- Mo₂Se₃Te (space group #6), neutral Se monovacancy (VSe) (site 1 of 3), calculated in a cell of 24 atoms: r²SCAN+D3(BJ) density of states within about 0.4 eV of the Fermi energy 0.344 states/eV per atom
- Cu₆InGa (space group #187): DFT (r2SCAN) density of states within about 0.4 eV of the Fermi energy 0.300 states/eV per atom
- WTi₅C₄Si₂ (space group #156), neutral Si monovacancy (VSi) (next to 3 Ti and 3 W), calculated in a cell of 48 atoms: GAM density of states within about 0.4 eV of the Fermi energy 0.351 states/eV per atom
- Nb₃Rh (space group #223), Hf atom occupying a Nb lattice site (HfNb), 1-in-24 replacement: DFT-PBEsol density of states within about 0.4 eV of the Fermi energy 0.882 states/eV per atom
- Sr3ScTa2O9 (space group P-3m1): HSE12s density of states within about 0.4 eV of the Fermi energy 0.177 states/eV per atom
- AgCu₃Al₁₂ (space group #69), Au atom occupying a Cu lattice site (AuCu) (next to 4 Ag and 8 Al), 1-in-6 replacement: DFT (r2SCAN) density of states within about 0.4 eV of the Fermi energy 0.278 states/eV per atom
- Y6BiO12 (space group R-3), S substituting for O (3-fold site), 4.17% S: AM05 density of states within about 0.4 eV of the Fermi energy 0.009 states/eV per atom
- AgZn4In (space group F-43m): r²SCAN+D3(BJ) (remark: doubtful) density of states within about 0.4 eV of the Fermi energy 0.328 states/eV per atom
- NbCu₂Zn₃ (space group #123), Sn atom occupying a Zn lattice site (SnZn) (14-fold site), 1-in-12 replacement: DFT-PBEsol density of states within about 0.4 eV of the Fermi energy 0.344 states/eV per atom
- RbPd2F5 (space group Imma), neutral F vacancy (site 2 of 2), 32-atom cell: DFT (r2SCAN) density of states within about 0.4 eV of the Fermi energy 0.299 states/eV per atom
- MnFePt₂Ni₁₂ (space group #123), neutral Ni antisite on the Pt site (NiPt) (site 2 of 2), calculated in a cell of 32 atoms: DFT-PBEsol density of states within about 0.4 eV of the Fermi energy 1.314 states/eV per atom, net magnetic moment of the simulation cell (spin only) 28.74 Bohr magnetons, largest atomic spin magnetic moment 3.300 Bohr magnetons
- Pd₃Au₄AgSn₈ (space group #164), neutral Ag antisite on the Au site (AgAu) (next to 2 Pd and 6 Sn), calculated in a cell of 48 atoms: hybrid DFT (HSE06) density of states within about 0.4 eV of the Fermi energy 0.297 states/eV per atom